Simulation summary

When cubic Ag3AsSe4 (space group P-43m) is calculated with DFT-r2SCAN, the density of states N(E) averaged over approximately EF ± 0.2 eV is 0.389 states/eV per atom.